Q: What does r2SCAN+rVV10 give for the band of the symmetric N-C stretch of CH3 bonded to N (one mode per cell) at the reacting site before the step O-H* + O-SiMe2(NMe2)* → (O)2SiMe2* + HNMe2 (earlier: SiMe2(NMe2)2 binds at O-H and loses NMe2 as HNMe2) on amorphous SiO2 with 4.1 OH per nm² (1.5 nm² cell) (remark: such values missed their lab check in r2SCAN+rVV10; one small patch, and a learned potential made the glass)?
A: The wave number (harmonic) is 965 1/cm.